* solid In2(dmae)2(Me)4, molecular crystal, space group Pna21: rev-vdW-DF2 average In–O bond length 2.232 angstrom, average In–C bond length 2.178 angstrom, average In–N bond length 2.570 angstrom, shortest non-bonded C...H distance between molecules 2.74 angstrom, smallest intermolecular H–H separation 2.22 angstrom, shortest non-bonded O...H distance between molecules 2.80 angstrom